Q: What does r2SCAN meta-GGA give for SnGeSi2O8 in Cmmm?
A: The theoretical minimum direct energy gap is 3.465 eV.